Crystal & Case & Functional & Remark & Result \\
\hline
bare Cu(111) & HfCl4 adsorbed on a full inhibitor layer of CF3C2H4SH (bound by CF3C2H4SH → C3H4SF3* + ½ H2; 6.1 per nm²), less one molecule per cell,, 1.48 nm² cell, gas at 10 Pa & transition-state theory on rev-vdW-DF2//r2SCAN+rVV10 & not checked against measurements; the reference layer relaxed to a lower form; with estimated vibrations & log₁₀ of the equilibrium fractional surface coverage of the undissociated molecule at 250 °C, reactions excluded -10.1 \\
bare TiN(100) surface & bis(ethylcyclopentadienyl)ruthenium adsorbed on a full inhibitor layer of diethyl sulfide (bound by Et2S → C2H5S* + C2H5*; 2.2 per nm²), less one molecule per cell,, 1.78 nm² surface unit cell, gas-phase pressure of 10 Pa & transition-state theory on rev-vdW-DF2//r2SCAN+rVV10 & not checked against measurements; with estimated vibrations & log₁₀ of the equilibrium fractional surface coverage of the undissociated molecule at 250 °C, reactions excluded -5.0 \\
amorphous SiO2 with 4.1 OH/nm² & tricarbonyl(trimethylenemethane)ruthenium adsorbed on a full inhibitor layer of phenylphosphonic acid (bound by PhPO3H2 + OH* → PC6H6O3* + H2O; 3.4 per nm²), 1.45 nm² surface unit cell, gas-phase pressure of 10 Pa & transition-state theory on r2SCAN+rVV10 & not checked against measurements; one patch of a glass that a learned potential made; the slab has a lower form; with estimated vibrations & log₁₀ of the equilibrium fractional surface coverage of the undissociated molecule at 250 °C, reactions excluded -8.8 \\
Si(100)-2×1 fully covered by H–Si–Si–NH2 dimers with the same orientation along the row & bis(ethylcyclopentadienyl)ruthenium adsorbed on a full inhibitor layer of butanethiol (bound by BuSH + NH2* → C4H9S* + NH3; 3.4 per nm²), 1.18 nm² surface unit cell, gas-phase pressure of 10 Pa & transition-state theory on rev-vdW-DF2//r2SCAN+rVV10 & not checked against measurements; with estimated vibrations & log₁₀ of the equilibrium fractional surface coverage of the undissociated molecule at 250 °C, reactions excluded -9.2 \\
bare (110) face of tungsten & tetraisopropoxohafnium adsorbed on a full inhibitor layer of aniline (bound by aniline → C6H6N* + ½ H2; 2.7 per nm²), 1.48 nm² surface unit cell, gas-phase pressure of 10 Pa & transition-state theory on rev-vdW-DF2//r2SCAN+rVV10 & not checked against measurements; with estimated vibrations & log₁₀ of the equilibrium fractional surface coverage of the undissociated molecule at 250 °C, reactions excluded -5.6 \\
amorphous Al2O3 with 7.2 OH per nm² & (cyclopentadienyl)indium adsorbed on a full inhibitor layer of (dimethylamino)trimethylsilane (bound by SiMe3(NMe2) + H* → SiC3H9* + C2H7N; 2.7 per nm²), 1.11 nm² cell, gas at 10 Pa & transition-state theory on rev-vdW-DF2//r2SCAN+rVV10 & not checked against measurements; one patch of a glass that a learned potential made; the slab has a lower form; with estimated vibrations & log₁₀ of the equilibrium fractional surface coverage of the undissociated molecule at 250 °C, reactions excluded -8.5 \\
bare (0001) face of ruthenium & tricarbonyl(trimethylenemethane)ruthenium adsorbed on a full inhibitor layer of p-toluidine (bound by toluidine → C7H8N* + ½ H2; 1.9 per nm²), less one molecule per cell,, 1.57 nm² surface unit cell, gas-phase pressure of 10 Pa & transition-state theory on r2SCAN+rVV10 & not checked against measurements; with estimated vibrations & log₁₀ of the equilibrium fractional surface coverage of the undissociated molecule at 250 °C, reactions excluded 0.0 \\
amorphous HfO2 with 6.7 OH per nm² & trimethylgallium adsorbed on a full inhibitor layer of aniline (bound by aniline + OH* → C6H6N* + H2O; 4.2 per nm²), less one molecule per cell,, 1.19 nm² cell, gas at 10 Pa & transition-state theory on HSE06-D3(BJ)//r2SCAN+rVV10 & not checked against measurements; one patch of a glass that a learned potential made; with estimated vibrations & log₁₀ of the equilibrium fractional surface coverage of the undissociated molecule at 250 °C, reactions excluded -5.5 \\
amorphous MoO3 with 4.1 OH per nm² (a model of molybdenum's native oxide), carrying the product of MoOCl4 → MoOCl3* + Cl* & H2 adsorbed, 1.46 nm² surface unit cell, gas-phase pressure of 10 Pa & transition-state theory on optB88-vdW//r2SCAN+rVV10 & not checked against measurements; one patch of a glass that a learned potential made; the precursor's own reaction is doubtful & log₁₀ of the equilibrium fractional surface coverage of the undissociated molecule at 250 °C, reactions excluded -6.6 \\
bare (110) face of molybdenum & MoF6 adsorbed on a full inhibitor layer of trimethoxy(propyl)silane (bound by Si(nPr)(OMe)3 → SiC5H13O2* + CH2O* + ½ H2; 2.0 per nm²), less one molecule per cell,, 1.54 nm² surface unit cell, gas-phase pressure of 10 Pa & transition-state theory on rev-vdW-DF2//r2SCAN+rVV10 & not checked against measurements; the reference layer relaxed to a lower form; with estimated vibrations & log₁₀ of the equilibrium fractional surface coverage of the undissociated molecule at 400 °C, reactions excluded 0.0 \\
amorphous Si3N4 with 4.3 NH2 and 4.3 NH per nm² & tetrakis(dimethylamido)hafnium adsorbed on a full inhibitor layer of octylphosphonic acid (bound by OctPO3H2 + NH2* → PC8H18O3* + NH3; 4.3 per nm²), 1.16 nm² cell, gas at 10 Pa & transition-state theory on r2SCAN+rVV10 & not checked against measurements; one patch of a glass that a learned potential made; the slab has a lower form; with estimated vibrations & log₁₀ of the equilibrium fractional surface coverage of the undissociated molecule at 250 °C, reactions excluded -10.1 \\
hydroxylated monoclinic ZrO2(-111), with 4.5 bridging OH per nm² & tricarbonyl(cycloheptatriene)molybdenum adsorbed, 1.33 nm² cell, gas at 10 Pa & transition-state theory on HSE06-D3(BJ)//r2SCAN+rVV10 & not checked against measurements; a lower, reacted state exists; includes a rearrangement of the surface & log₁₀ of the equilibrium fractional surface coverage of the undissociated molecule at 250 °C, reactions excluded -3.8 \\